formula & case & method & remark & result \\
\hline
a-SiO2 (4.1 OH/nm²) & reaction O-H* + HBpin → O-B(pin)* + H2 (HBpin = pinacolborane), surface cell area 1.45 nm² & optB88-vdW//r2SCAN+rVV10 & r2SCAN+rVV10 missed its lab check on barriers; one patch of a glass that a learned potential made; the slab has a lower form & transition-state energy relative to the adsorbed state 1.47 eV; transition-state level, with the zero of energy at the separated reactants 0.26 eV \\
4H hexagonal BiScO3 & stress-free, space group P31c & HSE06 on r2SCAN+rVV10 geometries & not checked against measurements; the 4H hexagonal cell's phonons weren't tested & theoretical bandgap 4.51 eV \\
amorphous InGaZnO4 (cooled at 3 K/ps) & O atom (of a hydroxyl; neighbours Zn at 2.13 Å (which has 5 O), In at 2.21 Å (5 O), In at 2.49 Å (6 O); H at 0.970 Å; 0.97 Å from the defect) at interstitial H (charge +1; as a hydroxyl; nearest metals Zn at 2.4 Å, Zn at 2.5 Å, In at 2.6 Å, In at 2.8 Å and Ga at 3.3 Å) & HSE06 ΔSCF on r2SCAN geometries & a learned potential made the glass; without the cell's charged background, about 0.2 eV higher per unit of positive charge & ΔEB(O 1s) with respect to the pristine-film O average 1.58 eV \\
gas-phase ion-pair formation e⁻ + TeEtCl → TeCl⁻ + C2H5⁺ + e⁻ & - & ωB97M-V//ωB97X-D3(BJ) & not checked against measurements & thermochemical threshold at 0 K 7.85 eV \\
amorphous Ga2O3 & Ga atom (neighbours O at 1.82, 1.84, 1.84 and 1.87 Å; nearest metal Ga at 3.06 Å; 4.54 Å from the defect) at an O vacancy (charge +1; the missing O was bonded to 3 Ga; nearest metals Ga at 1.7 Å, Ga at 2.5 Å, Ga at 2.6 Å, Ga at 3.6 Å and Ga at 3.6 Å) & r2SCAN & a learned potential made the glass; this form is never the stable one in HSE06 & Ns↑ − Ns↓ in the atom's PAW sphere 0.003 electrons; p spin population ρp inside the atom's PAW sphere 0.002 electrons; on-site d spin population (PAW sphere) 0.001 electrons \\
Y_ad on free-standing ML 2H-MoSe2 & - & r2SCAN+rVV10 & such values missed their lab check & (+2/+1) defect level above the top of the valence band 0.10 eV; (+2/+1) defect level below the bottom of the conduction band 1.47 eV; (+2/+1) charge transition level relative to the vacuum level -5.48 eV \\
V_O+NH near the interface of amorphous HfO2 on amorphous In2O3 & z = 2.4 Å into amorphous In2O3, with z = 0 at interface 1 & HSE06 & one site in one model; a lower structure may be missing; the passivant doesn't stay bonded at the defect; includes a wider rearrangement of the stack; its depth differs with its charge; not checked against measurements & NH binding energy (positive = bound) vs. the free radical, charge state +2 before and after 1.49 eV \\
amorphous indium gallium zinc oxide with an atomic ratio of In:Ga:Zn = 1:2:1 & In atom (bonded to 5 O; 3.55 Å from the defect) at an O vacancy holding one H (charge -1; as H on metal; the missing O was bonded to 1 In, 2 Ga and 1 Zn; nearest metals Ga at 1.8 Å, In at 2.0 Å, In at 2.2 Å, Zn at 2.5 Å and In at 3.2 Å) & LAK on r2SCAN geometries & such values missed their lab check, which had only other elements; a learned potential made the glass; the structure isn't a minimum in HSE06; metals trap two of the electrons, and in HSE06 such forms are almost never as stable as charge +1 & C_Q(¹¹⁵In) 310 MHz \\
corundum (alumina) & Na-for-Al substitution (Na_Al), most stable geometry for each charge state & r2SCAN & not checked against measurements & defect relaxation volume for q = 0 8.8 Å^3 \\
conversion of C6H6* and O* to OH* and cyclic CCHCHCHCHCH* on ruthenium (10-11) & - & r2SCAN+rVV10//rev-vdW-DF2 & not checked against measurements & energy change of the surface reaction, each species adsorbed on its own 0.50 eV \\
amorphous Si3N4 film surface with NH2 and NH site densities of 4.3 and 4.3 nm⁻², respectively & (dimethylamino)trimethylsilane adsorbed, surface cell area 1.16 nm² & r2SCAN+rVV10 & one patch of a glass that a learned potential made; the slab has a lower form & change in the cell's dipole moment on adsorption (positive if its positive end points outward) 0.12 e Å; ZPE correction to E_ads 0.05 eV; harmonic adsorption entropy at 250 °C and 1 bar -184 J/(mol K) \\
gas-phase ion-pair formation e⁻ + Zn(EtCp)2 → Zn(EtCp)⁺ + EtCp⁻ + e⁻ & - & PBE0-D3(BJ)//ωB97X-D3(BJ) & not checked against measurements & thermochemical threshold at 0 K 8.21 eV \\